Simulation summary

| Compound | Space group | Case | Method | Electronic density of states near the Fermi level (within about 0.2 eV) [states/eV per atom] | Fermi-surface average of vF [10⁵ m/s] | E_strained − E_unstrained [meV per atom] | Half-trace of the in-plane stress tensor (compression negative) [GPa] |
|---|---|---|---|---|---|---|---|
| PtTe | R-3m, no. 166 | -1.6% (0001) biaxial strain | HSE06+D3(BJ) | 0.372 | 10.14 | 5.631 | -2.641 |